DFT results

Ti2ZrMoC4 (space group Pmmm, no. 47); GGA-PBEsol; Debye temperature derived from elastic moduli 823.1 K
CdZn3S2Se2 (space group Amm2, no. 38); LDA; me* 0.11 m_e
KAgO2 (space group C2/c, no. 15); r2SCANh; calculated band gap Eg 2.45 eV
CdInAlSe3Te (space group P1, no. 1); MACE-MPA-0 (machine-learned potential); average volume per atom 30.2 Å³/atom